{"compound": "a-SiO2 slab with 4.1 surface OH per nm²", "system": "MoO2Cl2 adsorbed on a full inhibitor layer of butyl(dimethylamino)dimethylsilane (bound by SiMe2(nBu)(NMe2) + H* → SiC6H15* + C2H7N; 2.1 per nm²), less one molecule per cell,, 1.45 nm² supercell, gas pressure 10 Pa", "method": "transition-state theory on HSE06-D3(BJ)//r²SCAN+rVV10", "remark": "not checked against measurements; one patch of a glass that a learned potential made; the slab has a lower form; with estimated vibrations", "log10 of the equilibrium fractional coverage by the intact molecule, ignoring reactions (400 °C)": -7.4}